- β-Si3N4(0001) covered with Cl (6.0 nm⁻²) and NH (6.0 nm⁻²), reaction Ru(tmm)(CO)3 → Ru(tmm)(CO)2* + CO (Ru(tmm)(CO)3 = tricarbonyl(trimethylenemethane)ruthenium), 1.50 nm² cell: r2SCAN+rVV10 length of the new Ru-Cl bond in the product 2.61 Å